Simulation summary

RPBE gives C diffusion along the Σ17 (410)[001] symmetric tilt grain boundary in fcc Ag (remark: the same calculation in r2SCAN missed its lab check) a segregation energy from its most stable site in bulk Ag (negative if bound) of -0.47 eV.